Simulation summary

[rev-vdW-DF2] the reaction Ta(CH3C(CH2)CH3)Cl4* → TaCl4* + CH3C(CH2)CH3* on Al-terminated Al3Ta(110): Ta-C distance in the transition state (breaking bond) = 2.38 Å, magnitude of the transition state's imaginary frequency (rigid slab) = 243 cm-1, net Bader charge on the adsorbate in the transition state = -1.59 e, zero-point correction to the forward barrier = 0.00 eV